* monoclinic HgZn₂Te₃ in Cc: G0W0 with the Wannier-Mott model (from r2SCAN) (remark: with the binding by the Wannier-Mott model) calculated optical bandgap at the G0W0/BSE level 1.55 eV, lowest G₀W₀-BSE excitation energy at Q = 0 1.55 eV
* rhombohedral ordered CdTe₀.₂Se₀.₈ in R3m: DFT-r2SCAN crystal density 5.57 g/cc, energy relative to the most stable decomposition products 12 meV/atom, E_coh per atom 2.49 eV atom⁻¹
* cubic ZrRh(110) in Pm3̄m: DFT-r2SCAN r2SCAN-calculated hydrogen adsorption energy ΔE_H -0.71 eV, r2SCAN-calculated sulfur adsorption energy ΔE_S -3.204 eV, r2SCAN adsorption energy of H relative to that of S 2.49 eV
* beta-Ag₂MoO₄(210): DFT-r2SCAN surface formation energy 0.48 J/m2
* tetragonal TaNb₄C₄ in I4/m, Se interstitial: DFT-r2SCAN (remark: with one C atom pushed out of its site) volume occupied by a single inserted Se atom 18.5 Å^3
* orthorhombic BaSr₂₃Sn₄O₃₂ in Cmmm: r2SCANh ΔH_f -2.77 eV atom⁻¹
* orthorhombic Y₃Mg₂Ru(111) in Cmmm: DFT-r2SCAN surface formation energy 1.04 J/m2
* monoclinic ZrSn₂F₈(201̄) in C2/m: r2SCAN+rVV10 surface formation energy 0.21 J/m2